Formula; Space group; System; Method; Remark; Result; observed
L10-ordered MnGa; -; substitutional Mo impurity at the Mn site (Mo_Mn), +1.5% equibiaxial strain parallel to (001), Mo doping level 6.25%; PW91; -; "DOS near EF (about ±0.4 eV) 0.548 states/eV per atom; spin polarization around the Fermi energy -26.50 %; total magnetic moment per cell 37.59 μ_B; max. atomic spin moment ms 2.595 μ_B"; -
monoclinic SrAg₄PbO₄; C2; substitutional P impurity at the O site (P_O) (3-fold site), 1 in every 12 substituted; HSE06@PBE; -; "calculated maximum gap around the Fermi energy 0.993 eV; calculated gap between the highest occupied and lowest unoccupied levels 0.905 eV; total magnetic moment per cell 1 μ_B; max. atomic spin moment ms 0.168 μ_B"; -
orthorhombic MgGeP₂; Pna2₁; (010)-oriented surface, 12.2 Å thick layer; DFT-PBE; -; calculated band-gap energy 1.41 eV; bulk MgGeP2 (sphalerite, F-43m): band gap = 2.0 eV
trigonal CdZn₃S₂Se₂; P3m1; -; DFT-PBE; -; "a 4.020 angstrom; c lattice constant 13.33 angstrom"; -
W; Im-3m; (110) surface, 11.2 Å film; DFT-PBE; -; DOS near EF (about ±0.2 eV) 0.690 states/eV per atom; -
monoclinic Hf₃ZrS₅Se₃; Pm; freestanding sheet, 2-layer-thick film; PBE+D3(BJ); -; ionization energy 5.83 eV; -
orthorhombic Fe₂Co; Fmmm; (010)-oriented surface, 9.9 Å thick layer; RPBE; -; "DOS near EF (about ±0.2 eV) 0.719 states/eV per atom; spin polarization around the Fermi energy -51.71 %; max. atomic spin moment ms 2.738 μ_B"; -
tetragonal K₂PdH₄; I4/mmm; -; DFT-PBEsol; -; Γ-point frequency of the computational cell's topmost phonon branch 1868 cm-1; -
layered alpha-LiAlO₂; -; neutral missing Li atom (v_Li), vs. pure elements, 64 atoms/cell; DFT-r2SCAN; -; E_f 5.38 eV; -
SnGeSSe; -; freestanding sheet; rev-vdW-DF2; doubtful: it includes the strain energy of another functional's geometry; ΔE_mix vs. isostructural 2D Sn₂SSe and 2D Ge₂SSe -0.519 meV atom⁻¹; -
marcasite-type RuAs₂; -; (010)-oriented surface, 15.4 Å thick layer; DFT-PBEsol; -; ionization energy 5.02 eV; -
monoclinic IrCoSi₂; P2₁; (001)-oriented surface, 13.9 Å thick layer; DFT (LDA); doubtful: it includes the strain energy of another functional's geometry; E_surf 2.10 J/m2; -